Computed values

Compound, Symmetry, Case, Theory, Remark, Result
bare Cu(111) surface, -, "full inhibitor layer of 1,2-ethanedithiol (bound by ethanedithiol → C2H5S2* + ½ H2), 1.48 nm² periodic slab, molecular surface concentration 6.1 nm⁻²", optB88-vdW//r2SCAN+rVV10, r2SCAN+rVV10 missed its lab check on layers' densities and losses, layer-averaged reaction energy per molecule -1.36 eV; adsorption reaction energy of the weakest-bound molecule in the layer (negative = exothermic) -1.63 eV
dissociative electron attachment to gas-phase ZrHCl3 yielding ZrHCl2⁻ + Cl, -, -, PBE0-D3(BJ)//ωB97X-D3(BJ), not checked against measurements; a ground state's spin is unsure, reaction threshold energy from thermochemistry at 0 K 3.73 eV
AlN, P63mc, "ordered alloy formed by replacing 1 out of every 4 Al atoms with Sc, wurtzite-type, uncharged Al3ScN4 cell in space group P3m1 with full (0001) monolayers of Sc, [0001] tensile loading with all other stresses relaxed to zero", r2SCAN, -, stored elastic energy at 1% elongation 0.9 meV atom⁻¹; stored elastic energy at 2.5% elongation 5.8 meV atom⁻¹; stored elastic energy at 5% elongation 24.0 meV atom⁻¹; stored elastic energy at 7.5% elongation 54.7 meV atom⁻¹; stored elastic energy at 10% elongation 96.9 meV atom⁻¹; stored elastic energy at 12.5% elongation 148.5 meV atom⁻¹
wurtzite AlN with Zn on 16.7% of the cation sites and Hf on 16.7% of the cation sites, -, "stress-free, one quasi-random Al32Zn8Hf8N48 cell, uniform polarization reversal through the layered hexagonal structure", HSE06 on r2SCAN+rVV10 geometries, -, calculated energy band gap (at the transition state) 1.96 eV
β-Si3N4(0001) with NH2 at 6.0 × 10¹⁴ cm⁻² and NH at 6.0 × 10¹⁴ cm⁻², -, "reaction N-SiH(NMe2)2* + NH2 → N-Si(NMe2)2* + NH3 (hydrogen abstraction by a radical; following N-H* + SiH(NMe2)3 → N-SiH(NMe2)2* + HNMe2; the grafted Si is bonded to one NH of the surface), slab area 1.50 nm² per cell", rev-vdW-DF2//r2SCAN+rVV10, not checked against measurements; no other adsorption site was searched, energy of adsorption of the unreacted species (exothermic taken as negative) -0.34 eV
"TiO2(110) (rutile, clean surface)", -, "Hf atom (in Cl3Hf; bonded to 3 Cl, and to 3 O of the surface) of the adsorbed product of the step HfCl4 → HfCl3* + Cl*, adsorbed at a surface density of 0.87 × 10¹⁴ per cm²", r2SCAN+rVV10, the product may have lower forms, "smallest bonded Hf–Cl distance 2.32 angstrom; largest bond length d(Hf–Cl) 2.50 angstrom; shortest Hf–O bond length to the surface 2.03 angstrom; Hf-O bond length to surface (max) 2.32 angstrom; height along the surface normal, measured from the adsorbate-free slab's topmost heavy atom 1.0 angstrom"
gaseous PEt3, -, name: triethylphosphine, PBE0-D3(BJ)//ωB97X-D3(BJ), -, vertical ionisation energy (VIE) 8.08 eV
"Gd–Ga co-doped polar o-phase ZrO2 (Pca2_1) with Gd on 6.25% and Ga on 6.25% of cation sites, compensated by vacancies on 3.12% of O sites", -, "relaxed lattice parameters and positions (zero stress), one Zr28Gd2Ga2O62 SQS, no configurational averaging", HSE06, -, "mean static dielectric constant at fixed strain 35.2; static dielectric tensor component ε11 at fixed strain, with 1 along the long axis a 20.3; κ along b (static, fixed strain) 26.6; εcc(0) at fixed strain, c being the polar axis 58.9"
amorphous In-Ga-Zn-O (In:Ga:Zn = 5:1:6), -, "Zn atom (bonded to 4 O; 3.93 Å from the defect) at an O vacancy (charge 0; the missing O was bonded to 1 In, 1 Ga and 1 Zn; nearest metals Ga at 1.5 Å, Zn at 1.7 Å, In at 2.4 Å, Zn at 3.2 Å and In at 3.7 Å)", r2SCAN, not checked against measurements; a learned potential made the glass; with the core hole its sign may differ, initial-state Zn 1s core-level binding energy shift relative to the Zn average in the defect-free film -0.01 eV; initial-state Zn 1s core-level binding energy shift relative to the same atom in the defect-free structure -0.23 eV
CH3CH(CH3)NHCCH on Co/Si-terminated CoSi(100), -, -, r2SCAN+rVV10//rev-vdW-DF2, the same calculation in rev-vdW-DF2 missed its lab check on binding energies; the slab's lower magnetic state isn't used, "harmonic-oscillator adsorption free energy at 10 Pa, 200 °C -1.66 eV; harmonic-oscillator adsorption free energy at 10 Pa, 300 °C -1.36 eV; harmonic-oscillator adsorption free energy at 10 Pa, 400 °C -1.06 eV"
aqueous half-reaction [Au(C2O4)(H2O)2]⁺ + 2 e⁻ ⇌ [Au(C2O4)(H2O)]⁻ + H2O, -, "ligand, in any protonation state: oxalate", PBE0-D3(BJ)/SMD//B3LYP-D4 with 12 explicit outer waters, the method's mean absolute error on like measurements is 0.19 V, standard reduction potential E° versus the standard hydrogen electrode 1.18 V
gas-phase reaction Ga(vinyl)Cl2 → GaCl2 + vinyl, -, -, a collision-limit estimate on ωB97M(2)//PBE0-D3(BJ), not checked against measurements, log₁₀ of the upper-bound high-pressure-limit rate coefficient in s⁻¹ at 200 °C -20.0; log₁₀ of the upper-bound high-pressure-limit rate coefficient in s⁻¹ at 300 °C -13.2; log₁₀ of the upper-bound high-pressure-limit rate coefficient in s⁻¹ at 400 °C -8.4
Ni adatom on Ni/Si-terminated fluorite NiSi2(110), -, bulk-terminated surface, RPBE, the same calculation in r2SCAN missed its lab check on pure metals' adatoms; which defect holds an off-stoichiometry is unsure; a lower path may exist; this ideal face wouldn't be stable in equilibrium, "effective diffusion barrier across [-110], formation energy plus migration barrier, stoichiometric crystal at 300 °C 2.35 eV"
V_O near the m-HfO2(001)/a-SiO2 interface, -, "layer: amorphous SiO2, distance from interface 2: 4.6 Å, bonded atoms: 2 Si", r2SCAN, one site in one model; not converged with the cell's size; the same calculation in HSE06 missed its lab check, effective correlation energy U_eff at charge state +1 -0.86 eV
gas-phase reaction SiMe3(NEt2) + HF → SiMe3F + HNEt2, -, -, ωB97M-V//PBE0-D3(BJ), not checked against measurements, "reaction enthalpy change, ΔH_rxn (298 K) -98.6 kJ mol⁻¹; reaction Gibbs free energy at 298 K and 1 bar -107 kJ mol⁻¹; reaction Gibbs free energy at 500 K and 1 bar -113 kJ mol⁻¹; reaction Gibbs free energy at 700 K and 1 bar -120 kJ mol⁻¹"
vacuum-separated Hf0.5Zr0.5O2 (011) slab containing 4 cation planes and constructed from the non-centrosymmetric orthorhombic structure (space group Pca2_1), -, "polar c axis, layer-by-layer Hf/Zr ordering, coverage of 3 H2O on each face with 1 H⁺ relocated from the positive to the negative face, both per 37 Å²", r2SCAN+rVV10, the same calculation in HSE06 missed its lab check; sensitive to the arrangement of H; the k-mesh can miss a band edge, IE from the bulk valence band edge (P⁺ face) 6.87 eV; ionisation energy from the bulk band edge (polarisation's negative face) 6.04 eV
two H at a single O vacancy site in amorphous In Zn oxide with In and Zn in the atomic ratio 1:5, -, site average, HSE06 (relaxed in HSE06), a learned potential made the glass; not checked against measurements; in r2SCAN it would probably ionise first at some sites; a larger cell would probably lower r2SCAN's barrier at most sites, smallest single-jump barrier from two H on metal atoms to molecular H2 in the 0 charge state 1.40 eV
gas-phase reaction CoCp(CO)(thf) → CoCp(thf) + CO, -, thf: tetrahydrofuran, PBE0-D3(BJ), this method missed its lab check; the functionals disagree widely; a ground state's spin is unsure, "enthalpy of bond dissociation at 298 K 144.9 kJ mol⁻¹; ΔS(298 K, 1 bar) for the reaction 155 J/(mol K)"
solution-phase reaction CH3C(O)OOH + Ge(OH)3(SiH3) → CH3COOH + Ge(OH)3(OSiH3) (solvent: water), -, "undissociated species, c = 1 mol/L, pure H2O as implicit solvent only", r2SCAN-D4/SMD//B3LYP-D4, checked against only a few measurements, Gibbs free energy change for the reaction at 25 °C -430.7 kJ mol⁻¹
pristine W(110), -, "C atom (bonded to 2 H, O and C) of intact adsorbed BuOH, adsorbed at a surface density of 0.88 × 10¹⁴ per cm²", r2SCAN+rVV10, -, "d(C–H) 1.09 angstrom; d(C–O) 1.46 angstrom; interatomic distance between bonded C atoms 1.51 angstrom; height along the surface normal, measured from the adsorbate-free slab's topmost heavy atom 3.3 angstrom"
LaCoGe3, I4mm, r2SCAN structure, LAK, -, ballistic conductance per unit area across the (001) plane 0.374 ×10¹⁵ S/m²; ballistic conductance per unit area across the (100) plane 0.333 ×10¹⁵ S/m²; ballistic conductance per unit area across the (110) plane 0.336 ×10¹⁵ S/m²; ballistic conductance per unit area across the (101) plane 0.357 ×10¹⁵ S/m²; ballistic conductance per unit area across the (111) plane 0.345 ×10¹⁵ S/m²
single S-for-Mo substitution in a freestanding 2H-MoS2 monolayer strained in plane to εxx = εyy = −2%, -, -, r2SCAN+rVV10, such values missed their lab check, transition level ε(+1/0) measured from the VBM 0.08 eV; donor ionization energy (+1/0) 1.95 eV; charge-state transition energy E(+1/0) on the absolute vacuum scale -6.02 eV; acceptor ionization energy (0/-1) 1.34 eV; transition level ε(0/-1) measured down from the CBM 0.68 eV; charge-state transition energy E(0/-1) on the absolute vacuum scale -4.76 eV
bare monoclinic HfO2(-111), -, "reaction Hf(dmae)* + Hdmae(g) → Hf(dmae)2* + H* (on O) (dmae = 2-dimethylaminoethoxide) at a top Hf atom (originally bonded to 6 O), 1.31 nm² cell", HSE06-D3(BJ)//r2SCAN+rVV10, not checked against measurements; a state may be metastable; crowded by its periodic images, reaction energy ΔE for taking up the ligand -2.27 eV
gaseous SiI3CH3, -, 10 Pa in 100 Pa of N2, unimolecular rate theory on ωB97M-V//PBE0-D3(BJ), this method missed its lab check on main-group rates, "lg(k_upper / s⁻¹) at 100 °C, one-step unimolecular decomposition, sum over channels -22.9; lg(k_upper / s⁻¹) at 200 °C, one-step unimolecular decomposition, sum over channels -14.4; lg(k_upper / s⁻¹) at 300 °C, one-step unimolecular decomposition, sum over channels -8.8; lg(k_upper / s⁻¹) at 400 °C, one-step unimolecular decomposition, sum over channels -5.0; temperature for an upper-limit total one-step unimolecular decomposition rate of 0.01 s⁻¹ 515 °C"